First-principles data

## cadmium nitride (Cd3N2) (space group No. 12)
optPBE-vdW results
theoretical E_gap: 0.00 eV

## Cd2 Mg1 O4 Zn1 (space group No. 38)
DD-PBE0 results
theoretical E_gap: 2.24 eV

## Al2 Bi1 P1 (space group No. 122), +1.5% [001] uniaxial strain
DSH results
theoretical E_gap: 1.56 eV

## Ag1 Ca1 In5 (space group No. 123)
hybrid DFT (HSE06) results
theoretical E_gap: 0.00 eV

## Al3 Ga1 In2 N6 (space group No. 157)
DFT (PBEsol) results
theoretical E_gap: 1.50 eV

## half-Heusler TiRhSb
hybrid DFT (HSE06) results
theoretical E_gap: 1.51 eV

## O12 W1 Y6 (space group No. 148)
SG4 results
theoretical E_gap: 3.16 eV

## Cu6 Ta1 V1 Zn4 (space group No. 139), +3.6% shear, axes [110] and [001]
hybrid DFT (HSE06) results
theoretical E_gap: 0.00 eV

## Mg2 S1 Se3 Zn2 (space group No. 156), +1% [11-20] uniaxial strain
B1WC results
theoretical E_gap: 2.53 eV

## InScAl3Sb5 (space group Imm2)
TM results
theoretical E_gap: 0.78 eV

## Ga2 Se1 Si1 (space group No. 122), (100) plane strained biaxially by +0.5%
DFT (PBEsol) results
theoretical E_gap: 0.92 eV

## 10H-carborundum (space group No. 156), +1% [0001] uniaxial strain
PBE0-1/3 results
theoretical E_gap: 4.21 eV
measured: unstrained SiC (8H, P63mc): band gap 2.86 eV (indirect, exciton gap)

## Al1 Cu2 Ti1 (space group No. 225), -3% [110] uniaxial strain
hybrid DFT (HSE06) results
theoretical E_gap: 0.00 eV

## C5 Zr6 (space group No. 12)
HSEsol results
theoretical E_gap: 0.00 eV

## SrMgAgSn2 (space group I-4m2), +1.5% uniaxial strain along [001]
HSE03 results
theoretical E_gap: 0.00 eV

## At4 Cs1 Fr3 (space group No. 229)
r²SCANh results
theoretical E_gap: 3.75 eV